{"formula": "OH-terminated amorphous HfO2 (6.7 OH nm⁻²)", "case": "reaction HfCl4 → HfCl3* + Cl* at a full inhibitor layer of HCOOH (bound by HCOOH + OH* → CHO2* + H2O; 6.7 per nm²), 1.19 nm² slab cell, gas phase at 10 Pa", "xc": "transition-state theory on rev-vdW-DF2//r²SCAN+rVV10", "remark": "not checked against measurements; from a constrained structure, not a true saddle; one patch of a glass that a learned potential made; other bonds change too; the product can fall back, so it assumes a further step that takes 1 s; with estimated vibrations", "log10 of the net rate per site in s⁻¹, ignoring competing reactions (150 °C)": -21.1, "log10 of the net rate per site in s⁻¹, ignoring competing reactions (250 °C)": -19.7, "log10 of the net rate per site in s⁻¹, ignoring competing reactions (350 °C)": -18.7}
{"formula": "amorphous WO3 with 4.1 OH per nm² (a model of tungsten's native oxide), carrying the product of O-H* + RuCpEt(CO)2 → O-Ru(C5H5)(CO)2* + C2H6", "case": "reaction Ru(C5H5)(CO)2* + H2 → RuH(CO)2* + CpH, 1.46 nm² slab cell, gas phase at 10 Pa", "xc": "transition-state theory on r²SCAN+rVV10", "remark": "not checked against measurements; a lower path may exist; one patch of a glass that a learned potential made; other bonds change too; the precursor's own reaction is doubtful", "log10 of the net rate per site in s⁻¹, ignoring competing reactions (150 °C)": -17.4, "log10 of the net rate per site in s⁻¹, ignoring competing reactions (250 °C)": -13.1, "log10 of the net rate per site in s⁻¹, ignoring competing reactions (350 °C)": -10.2, "log10 of the net rate per site in s⁻¹, ignoring competing reactions (450 °C)": -8.0}
{"formula": "OH-terminated amorphous SiO2 (4.1 OH nm⁻²)", "case": "reaction C6H6O3P* + H* → PhPO3H2 at a full inhibitor layer of phenylphosphonic acid (bound by PhPO3H2 + OH* → PC6H6O3* + H2O; 3.4 per nm²), in-plane cell area 1.45 nm²", "xc": "transition-state theory on ωB97M-V//r²SCAN+rVV10", "remark": "r2SCAN+rVV10 missed its lab check on layers' densities and losses; one patch of a glass that a learned potential made; the loss may only thin the layer; the saddle may be that of another motion; the slab has a lower form", "log10 of the net rate per site in s⁻¹, ignoring competing reactions (150 °C)": -22.5, "log10 of the net rate per site in s⁻¹, ignoring competing reactions (250 °C)": -14.2, "log10 of the net rate per site in s⁻¹, ignoring competing reactions (350 °C)": -8.6, "log10 of the net rate per site in s⁻¹, ignoring competing reactions (450 °C)": -4.5}
{"formula": "bare W(110) surface", "case": "reaction MoO2Cl2 → MoO2Cl2* (between the inhibitors) at a full inhibitor layer of ethanol (bound by EtOH → C2H5O* + ½ H2; 6.7 per nm²), less one molecule per cell,, 1.48 nm² slab cell, gas phase at 10 Pa", "xc": "transition-state theory on r²SCAN+rVV10", "remark": "not checked against measurements; from a constrained structure, not a true saddle; other bonds change too; the adsorbed precursor is ionized, so this holds only at about one per cell; the inhibitors move aside, over an unknown barrier; the reference layer relaxed to a lower form; the top may be a constrained point on the way into the layer; with estimated vibrations", "log10 of the net rate per site in s⁻¹, ignoring competing reactions (250 °C)": 3.9, "log10 of the net rate per site in s⁻¹, ignoring competing reactions (400 °C)": 3.1, "log10 of the net rate per site in s⁻¹, ignoring competing reactions (550 °C)": 2.5}
{"formula": "TiN (100), bare", "case": "reaction RuCpEt(CO)2 → Ru(C5H5)Et(CO)* + CO* (RuCpEt(CO)2 = dicarbonyl(cyclopentadienyl)(ethyl)ruthenium) at a full inhibitor layer of acetic acid (bound by AcOH → C2H3O2* + ½ H2; 5.6 per nm²), 1.78 nm² slab cell, gas phase at 10 Pa", "xc": "transition-state theory on rev-vdW-DF2//r²SCAN+rVV10", "remark": "not checked against measurements; a product has no bond to the surface, and might desorb; an unconfirmed saddle; its electronic state is in doubt; the product can fall back, so it assumes a further step that takes 1 s; with estimated vibrations", "log10 of the net rate per site in s⁻¹, ignoring competing reactions (150 °C)": -37.9, "log10 of the net rate per site in s⁻¹, ignoring competing reactions (250 °C)": -33.8, "log10 of the net rate per site in s⁻¹, ignoring competing reactions (350 °C)": -31.0}
{"formula": "bare Mo(110) surface", "case": "reaction [C5H13O2Si]* + Ru(tmm)(CO)3 → [C5H13O2Si]Ru(tmm)(CO)2* + CO (Ru(tmm)(CO)3 = tricarbonyl(trimethylenemethane)ruthenium) at a full inhibitor layer of trimethoxy(propyl)silane (bound by Si(nPr)(OMe)3 → SiC5H13O2* + CH2O* + ½ H2; 2.0 per nm²), 1.54 nm² slab cell, gas phase at 10 Pa", "xc": "transition-state theory on optB88-vdW//r²SCAN+rVV10", "remark": "not checked against measurements; from a constrained structure, not a true saddle; the final products' energy is unknown; with estimated vibrations", "log10 of the net rate per site in s⁻¹, ignoring competing reactions (150 °C)": -16.8, "log10 of the net rate per site in s⁻¹, ignoring competing reactions (250 °C)": -14.1, "log10 of the net rate per site in s⁻¹, ignoring competing reactions (350 °C)": -12.3}
{"formula": "bare Ru(0001) surface", "case": "reaction [C8H18O3P]H* + Hf(NMe2)4 → [C8H18O3P]Hf(NMe2)3* + HNMe2 (Hf(NMe2)4 = tetrakis(dimethylamido)hafnium) at a full inhibitor layer of octylphosphonic acid (bound by OctPO3H2 → PC8H18O3* + ½ H2; 5.7 per nm²), 1.57 nm² slab cell, gas phase at 10 Pa", "xc": "transition-state theory on r²SCAN+rVV10", "remark": "not checked against measurements; a lower path may exist; an inhibitor lifts off the surface, over an unknown barrier; from a constrained structure, not a true saddle; the final products' energy is unknown; with estimated vibrations", "log10 of the net rate per site in s⁻¹, ignoring competing reactions (150 °C)": -107.3, "log10 of the net rate per site in s⁻¹, ignoring competing reactions (250 °C)": -88.0, "log10 of the net rate per site in s⁻¹, ignoring competing reactions (350 °C)": -75.0}
{"formula": "bare Cu(111)", "case": "reaction HfCp(OMe)3 → Hf(C5H5)(OMe)2* + OMe* (HfCp(OMe)3 = (cyclopentadienyl)trimethoxohafnium) at a full inhibitor layer of acetic acid (bound by AcOH → C2H3O2* + ½ H2; 6.7 per nm²), 1.48 nm² cell, gas at 10 Pa", "xc": "transition-state theory on optB88-vdW//r²SCAN+rVV10", "remark": "not checked against measurements; an unconfirmed saddle; the inhibitors move aside, over an unknown barrier; with estimated vibrations", "log10 of the net rate per site in s⁻¹, ignoring competing reactions (150 °C)": -22.7, "log10 of the net rate per site in s⁻¹, ignoring competing reactions (250 °C)": -19.1, "log10 of the net rate per site in s⁻¹, ignoring competing reactions (350 °C)": -17.0}
{"formula": "native cobalt oxide, modelled as wurtzite CoO(0001) with 5.7 bridging OH/nm²", "case": "reaction C4H9O3P* + H* → C4H10 + O3P* at a full inhibitor layer of butylphosphonic acid (bound by BuPO3H2 → PC4H10O3* + H*; 2.8 per nm²), in-plane cell area 1.40 nm²", "xc": "transition-state theory on r²SCAN+rVV10", "remark": "this method missed its lab check on layers' densities and losses; a product that is written as adsorbed lies loose; other bonds change too; the loss may only thin the layer", "log10 of the net rate per site in s⁻¹, ignoring competing reactions (150 °C)": -18.9, "log10 of the net rate per site in s⁻¹, ignoring competing reactions (250 °C)": -12.7, "log10 of the net rate per site in s⁻¹, ignoring competing reactions (350 °C)": -8.4, "log10 of the net rate per site in s⁻¹, ignoring competing reactions (450 °C)": -5.3}
{"formula": "a-MoO3 with 4.1 OH/nm² (Mo native oxide model)", "case": "reaction O-H* + Ru(EtCp)2 → O-Ru(EtCp)* + EtCpH (Ru(EtCp)2 = bis(ethylcyclopentadienyl)ruthenium) at a full inhibitor layer of 3-hexyne (bound by hexyne + H* → C6H11*; 2.7 per nm²), 1.46 nm² slab cell, gas phase at 10 Pa", "xc": "transition-state theory on rev-vdW-DF2//r²SCAN+rVV10", "remark": "not checked against measurements; a higher saddle may lie on the way; a lower path may exist; from a constrained structure, not a true saddle; one patch of a glass that a learned potential made; with estimated vibrations", "log10 of the net rate per site in s⁻¹, ignoring competing reactions (150 °C)": -26.1, "log10 of the net rate per site in s⁻¹, ignoring competing reactions (250 °C)": -21.3, "log10 of the net rate per site in s⁻¹, ignoring competing reactions (350 °C)": -18.1}
{"formula": "amorphous Si2N2O with 1.7 NH2, 3.4 OH and 3.4 NH per nm²", "case": "reaction Ru(dmbd)(CO)3 → Ru(dmbd)(CO)2* + CO (Ru(dmbd)(CO)3 = tricarbonyl(2,3-dimethylbutadiene)ruthenium), 1.18 nm² cell, gas at 10 Pa", "xc": "transition-state theory on ωB97M-V//r²SCAN+rVV10", "remark": "r2SCAN+rVV10 missed its lab check on sticking probabilities; its edge-sharing tetrahedra may be unusually reactive; one patch of a glass that a learned potential made; the slab has a lower form", "log10 of the net rate per site in s⁻¹, ignoring competing reactions (150 °C)": -12.6, "log10 of the net rate per site in s⁻¹, ignoring competing reactions (250 °C)": -10.5, "log10 of the net rate per site in s⁻¹, ignoring competing reactions (350 °C)": -9.1, "log10 of the net rate per site in s⁻¹, ignoring competing reactions (450 °C)": -8.0}
{"formula": "OH-terminated amorphous Al2O3 (7.2 OH nm⁻²)", "case": "reaction O-H* + MoCl5 → O-MoCl4* + HCl at a full inhibitor layer of pinacolborane (bound by HBpin + H* → BC6H12O2* + H2; 2.7 per nm²), less one molecule per cell,, 1.11 nm² slab cell, gas phase at 10 Pa", "xc": "transition-state theory on rev-vdW-DF2//r²SCAN+rVV10", "remark": "not checked against measurements; one patch of a glass that a learned potential made; the slab has a lower form; with estimated vibrations", "log10 of the net rate per site in s⁻¹, ignoring competing reactions (250 °C)": -2.4, "log10 of the net rate per site in s⁻¹, ignoring competing reactions (400 °C)": -2.4, "log10 of the net rate per site in s⁻¹, ignoring competing reactions (550 °C)": -2.3}